With r2SCAN, we obtain for oxygen impurity at the CSL Σ9 (114)[1-10] symmetric tilt boundary in fcc rhodium (areal solute density 1/1.23 nm⁻²) (remark: only its sign was checked against measurements; the host has moments that may be an artifact; the fracture surfaces are metastable) a Rice-Wang change in work of separation per solute atom, solute at its most stable site on either fracture surface (negative if embrittling) of -2.11 eV and a change in work of separation per unit area (solute at its most stable site on either fracture surface) of -0.28 J m-2.
Calculations on ZnO (space group P63mc) with 1.39% Al occupancy of the Zn sites (5.9×10²⁰ Al atoms per cm³) (periodically repeated neutral dopants, lattice constants fixed at the undoped r2SCAN values, no SOC) with TASK on r²SCAN geometries (remark: not checked against measurements) yield a shift caused by doping in the lowest of the levels split from the top of the valence band of -0.288 eV, a spectral weight of the lowest sublevel of the split valence band edge of 12 %, a valence band edge shift due to doping (second split component from the bottom) of 0.012 eV and a spectral weight of the second-lowest sublevel of the split valence band edge of 83 %.